hybrid DFT (HSE06) gives a sheet of WReS4 (Pmmn) (2 layers) (remark: doubtful) a work function φ of 4.3 eV.
DFT-PBEsol gives AlLa3O (Cmcm) a compression modulus of 61 GPa.
DFT (r2SCAN) gives bismuth at the germanium position (Bi_Ge) in SnSrGeO5 (C2/c) (1 in 4) a cell spin magnetic moment of 1 Bohr magnetons and a maximum local spin moment of 0.222 Bohr magnetons.
N12 predicts that the Au3Co2Hf3(10-10) surface (P-62m) (12.0 Å film) has a work function φ of 3.6 eV.
r²SCAN+rVV10 predicts that Lu substituting for Ta in wolframite-type ScTaO4 (P2/c) (1 in 4) has a ΔE_sub of 4.4 eV.
DFT-PBEsol gives tellurium at the zirconium position (Te_Zr) in tetragonal ZrO2 (1 in 8) a ΔE_sub of 8.0 eV.
hybrid DFT (HSE06) predicts that neutral magnesium on the gold site (Mg_Au) (site 3 of 5) in Au14MnMg (P4/mmm) (32-atom cell) has a cell spin magnetic moment of 9.389 Bohr magnetons and a maximum local spin moment of 4.608 Bohr magnetons.
optB88-vdW gives tin at the germanium position (Sn_Ge) in Cs2GeClBr5 (I4mm) (1 in 4) (remark: doubtful: it includes the strain energy of another functional's geometry) a ΔE_sub of -1.0 eV.
DFT (r2SCAN) gives FeZn5Mg2Se4Te4 (P3m1) (middle pair) (remark: doubtful: the cells may differ in a second way, such as a distortion that only some of them made, so their differences needn't come from the stated change) a defect pairing energy (negative when pairing is favourable) of -0.089 eV.
DFT (r2SCAN) predicts that neutral interstitial oxygen (O_i) in double perovskite NbCoSr2O6 (Fm-3m) (40-atom cell, from the pure elements) has a defect formation energy of 2.0 eV.
PET-OMat-S (machine-learned potential) predicts that the NiCoB(010) surface (Fdd2) (4.6 Å film) has a specific surface energy of 2.3 J m-2.
hybrid DFT (HSE06) predicts that the In3TiZr4(100) surface (I4/mmm) (4.3 Å film) (remark: doubtful: it includes the strain energy of another functional's geometry) has a specific surface energy of 1.5 J m-2.